Calculated properties

[r2SCAN-D4//ωB97X-D3(BJ)] the reactant complex of the gas-phase oxidative addition Co(CO)3 + N2H4 → Co(NH2)2(CO)3, doublet (remark: not checked against measurements): enthalpy change from the free reactants at 298 K = -96.5 kJ/mol
[binary-encounter-Bethe (BEB) theory on Hartree-Fock orbitals with an ωB97M-V threshold] gaseous AlCl3(thf), name: trichloro(tetrahydrofuran)aluminium (remark: not checked against measurements): total electron ionization (EI) cross-section maximum = 22.0 Å², electron energy at the ionization cross section maximum = 75 eV